Calculated properties

TaNb$_{3}$C$_{2}$P$_{2}$ (P3m1) by PET-MAD-S 1.6 (machine-learned potential) => compression modulus 207 GPa
Y$_{3}$InSc$_{4}$Te$_{4}$ (I4mm) by DFT (r2SCAN) => mass density 5.777 g cm⁻³, average nearest-neighbor distance 3.035 Å, a-axis lattice constant 6.111 Å, lattice parameter c 16.50 Å, average distance between Y and its 5 nearest neighbours 3.173 Å, average distance between In and its 5 nearest neighbours 3.201 Å
Ba$_{2}$LaS$_{3}$ (P-3m1) by DFT (r2SCAN) => mass density 4.697 g cm⁻³, average nearest-neighbor distance 3.065 Å, a-axis lattice constant 4.362 Å, lattice parameter c 10.94 Å, Ba-site bond length averaged over the 6 nearest neighbours 3.175 Å
antifluorite dimagnesium carbide, (001) plane strained biaxially by +3% by DFT (PBEsol) (remark: without LO-TO splitting) => highest-frequency Γ mode without LO–TO splitting 378 cm⁻¹
copper diselenide (P6$_{3}$/mmc) by DFT (r2SCAN) => D(E) averaged from about 0.2 eV below to about 0.2 eV above E$_{F}$ 0.504 states/eV per atom, intraband plasma frequency ω$_{p}$ (isotropic average) 4.259 eV, basal-plane Drude plasma energy ħω_p 3.980 eV, free-carrier plasma energy in the c direction 4.768 eV, product of resistivity and electron mean free path, averaged over directions 15.54 10⁻¹⁶ Ω m², in-plane ρ$_{0}$ × λ (⊥ c) 17.97 10⁻¹⁶ Ω m²; vs expt.: CuSe2 (phase not stated): plasma energy = 5.4 eV (approximate, free-carrier part with interband transitions removed, reflectivity Drude-oscillator fit)
In$_{2}$AlP$_{3}$ (C222$_{1}$) by PET-OMat-S (machine-learned potential) => volume 24.3 Å³/atom
Sr₂MnWO₆ (I4/m, #87) by DFT (r2SCAN) (remark: not the ground state) => mass density 6.593 g cm⁻³, average nearest-neighbor distance 2.075 Å, a-axis lattice constant 5.623 Å, lattice parameter c 8.126 Å, W-site bond length averaged over the 6 nearest neighbours 1.922 Å; vs expt.: Sr2MnWO6 (cubic, (NH4)3FeF6 type, Fm-3m): density = 6.59 g/cm³ (calculated from lattice constant)
Zr$_{4}$In$_{2}$BN (P-3m1) by hybrid DFT (HSE06) => theoretical band-gap energy 0.00 eV
ZnGa$_{4}$P$_{4}$S (R3m) by DFT (r2SCAN) (remark: without LO-TO splitting) => highest-frequency Γ mode without LO–TO splitting 385 cm⁻¹
BeZnSnSiAs$_{4}$ (I-4) by DFT (PBEsol) => aggregate shear-wave velocity V$_{S}$ 2.900 km/s, Debye temperature from elastic constants 343.7 K
chalcopyrite silver gallium telluride by TPSSh => theoretical band-gap energy 1.00 eV; vs expt.: band gap = 1.32 eV (chalcopyrite, direct)
Ca$_{3}$ZnO$_{4}$ (Cmmm), uniaxially strained by -1.6% along [001] by DFT (r2SCAN) => longest Zn–neighbour distance in the first coordination sphere 2.403 Å, average transverse strain 0.591 %
TaWMoRu (F-43m) by DFT (r2SCAN) => volume 15.7 Å³/atom
In$_{3}$AlAs$_{2}$Sb$_{2}$ (P3m1) by r2SCAN+D4 (remark: doubtful: it includes the strain energy of another functional's geometry) => ΔE$_{f}$ -0.27 eV/atom
HfZrMo$_{2}$Si$_{2}$ (I4mm) by DFT (r2SCAN) => volume 17.0 Å³/atom
Ti$_{2}$RhAl$_{3}$ (P3m1) by MS0 => volume 16.0 Å³/atom